Computed values

[HSE] Sr6FeCoC8 (P-1): near-Fermi-level density of states (DOS, window half-width ≈ 0.4 eV) = 0.204 states/eV per atom, spin polarisation near the Fermi level = 5.48 %, max. atomic spin moment ms = 2.045 μB
[r2SCAN+rVV10] VCo4Ga3 (No. 63): near-Fermi-level density of states (DOS, window half-width ≈ 0.4 eV) = 0.486 states/eV per atom, spin polarisation near the Fermi level = 42.29 %, max. atomic spin moment ms = 0.772 μB
[GGA-PBEsol] CaTi2O4 (Cmcm): near-Fermi-level density of states (DOS, window half-width ≈ 0.4 eV) = 0.419 states/eV per atom
[r²SCAN] Co5Cu2Al7 (No. 65): near-Fermi-level density of states (DOS, window half-width ≈ 0.4 eV) = 0.344 states/eV per atom, spin polarisation near the Fermi level = 3.66 %, max. atomic spin moment ms = 0.822 μB
[optB86b-vdW] CaLaY2Te4 (No. 10): near-Fermi-level density of states (DOS, window half-width ≈ 0.4 eV) = 0.563 states/eV per atom
[r²SCAN] TaNb2Si6 (No. 24), I212121 configuration, 67% heteroatomic pairs: near-Fermi-level density of states (DOS, window half-width ≈ 0.4 eV) = 0.295 states/eV per atom, relative energy vs. C222 ordering = 0.021 meV atom⁻¹
[PBEsol+SOC] ZrMnRh2 (No. 123): near-Fermi-level density of states (DOS, window half-width ≈ 0.4 eV) = 0.475 states/eV per atom, max. atomic spin moment ms = 3.745 μB, magnitude of the largest atomic orbital magnetic moment = 0.022 μB
[r²SCAN] NiPtTe10 (No. 12), biaxially strained by +1% in the (001) plane: near-Fermi-level density of states (DOS, window half-width ≈ 0.4 eV) = 0.390 states/eV per atom, total energy per atom referenced to zero strain = 1.629 meV atom⁻¹, mean biaxial stress (tension positive) = 0.838 GPa
[r2SCAN+rVV10] Y3Sc3AsTe5 (No. 8): near-Fermi-level density of states (DOS, window half-width ≈ 0.4 eV) = 0.488 states/eV per atom
[AM05] Pd12AuPb3 (No. 123): near-Fermi-level density of states (DOS, window half-width ≈ 0.4 eV) = 0.768 states/eV per atom
[HSE] Hf3ZrPd4Ge4 (No. 8): near-Fermi-level density of states (DOS, window half-width ≈ 0.4 eV) = 0.203 states/eV per atom
[r²SCAN] FeCo2Ni2Pt (No. 38), Amm2 configuration, 50% heteroatomic pairs: near-Fermi-level density of states (DOS, window half-width ≈ 0.4 eV) = 0.746 states/eV per atom, spin polarisation near the Fermi level = -61.11 %, max. atomic spin moment ms = 3.115 μB, relative energy vs. Cm ordering = 0.736 meV atom⁻¹
[DFT-LDA] NbO2 (C2/m): near-Fermi-level density of states (DOS, window half-width ≈ 0.4 eV) = 0.321 states/eV per atom, energy relative to the I41/a phase = 66.37 meV atom⁻¹
[SCAN+rVV10] HfNbSnS6 (No. 163): near-Fermi-level density of states (DOS, window half-width ≈ 0.4 eV) = 0.231 states/eV per atom
[HSE] Mg2NiAu3Zn10 (No. 8): near-Fermi-level density of states (DOS, window half-width ≈ 0.4 eV) = 0.253 states/eV per atom
[r²SCAN] Co5PdAl6 (Cmmm): near-Fermi-level density of states (DOS, window half-width ≈ 0.4 eV) = 0.380 states/eV per atom, spin polarisation near the Fermi level = 38.79 %, max. atomic spin moment ms = 0.710 μB
[GGA-PBEsol] Ba2Mg4NiPt (No. 6): near-Fermi-level density of states (DOS, window half-width ≈ 0.4 eV) = 0.585 states/eV per atom
[DFT-LDA] Nb8Co4SnSb3 (No. 8), biaxially strained by -2.4% in the (100) plane: near-Fermi-level density of states (DOS, window half-width ≈ 0.4 eV) = 0.910 states/eV per atom
[DFT-LDA] Sc8AsP3Te4 (No. 166): near-Fermi-level density of states (DOS, window half-width ≈ 0.4 eV) = 0.450 states/eV per atom
[vdW-DF3-opt1] SrRu2GeAs (No. 8): near-Fermi-level density of states (DOS, window half-width ≈ 0.4 eV) = 0.482 states/eV per atom
[vdW-DF3-opt2] Hf4GaO8 (No. 216): near-Fermi-level density of states (DOS, window half-width ≈ 0.4 eV) = 0.232 states/eV per atom
[HSE] Ca4FeNi2C5 (No. 12), biaxially strained by +3% in the (001) plane (remark: not the ground state): near-Fermi-level density of states (DOS, window half-width ≈ 0.4 eV) = 0.148 states/eV per atom, spin polarisation near the Fermi level = -2.06 %, max. atomic spin moment ms = 2.854 μB
[vdW-DF-C09] Hf2TiPd2Ni2Bi4 (No. 6), under 8 GPa: near-Fermi-level density of states (DOS, window half-width ≈ 0.4 eV) = 0.556 states/eV per atom
[GGA-PBEsol] Co5Ti6 (No. 71): near-Fermi-level density of states (DOS, window half-width ≈ 0.4 eV) = 1.188 states/eV per atom, G_Hill = 51.56 GPa, VRH-averaged elastic modulus E = 140.7 GPa, νH = 0.364, polycrystalline longitudinal sound velocity = 6.052 km/s, vt (polycrystal) = 2.799 km/s
[rev-vdW-DF2] Hf4TiSe8Te2 (No. 156): near-Fermi-level density of states (DOS, window half-width ≈ 0.4 eV) = 0.287 states/eV per atom
[DFT-LDA] Ta3O8 (No. 51), -1.5% strain applied along the [010] axis: near-Fermi-level density of states (DOS, window half-width ≈ 0.4 eV) = 0.386 states/eV per atom
[GGA-PBEsol] ordered TaW0.25Mo0.75 (No. 12): near-Fermi-level density of states (DOS, window half-width ≈ 0.4 eV) = 0.744 states/eV per atom, relative energy vs. Pmmm ordering = 0.234 meV atom⁻¹
[HSE] Mg5Pt6Al (Immm): near-Fermi-level density of states (DOS, window half-width ≈ 0.4 eV) = 0.187 states/eV per atom
[DFT-LDA] Ge2Si3C2 (No. 160): near-Fermi-level density of states (DOS, window half-width ≈ 0.4 eV) = 0.144 states/eV per atom
[optB88-vdW] BiCo2F9 (P321): near-Fermi-level density of states (DOS, window half-width ≈ 0.4 eV) = 0.719 states/eV per atom, spin polarisation near the Fermi level = -49.38 %, max. atomic spin moment ms = 2.852 μB
[GGA-PBEsol] L10 MnGa (remark: not the ground state): near-Fermi-level density of states (DOS, window half-width ≈ 0.4 eV) = 1.374 states/eV per atom, max. atomic spin moment ms = 2.236 μB
[vdW-DF-cx] ordered Hf0.2Ti0.8S2 (No. 164), biaxially strained by -3% in the (0001) plane: near-Fermi-level density of states (DOS, window half-width ≈ 0.4 eV) = 0.214 states/eV per atom